Calculated properties

Compound	Space group	Method	Bulk modulus [GPa]
barium yttrium oxide (BaY2O4)	Fd-3m	DFT-PBEsol	113